{"formula": "Fe2Ag3Cu2Ga", "sg": "Pmmm", "xc": "PET-OMat-S (machine-learned potential)", "lowest zone-center optical phonon frequency (negative if imaginary) [cm-1]": 71.39}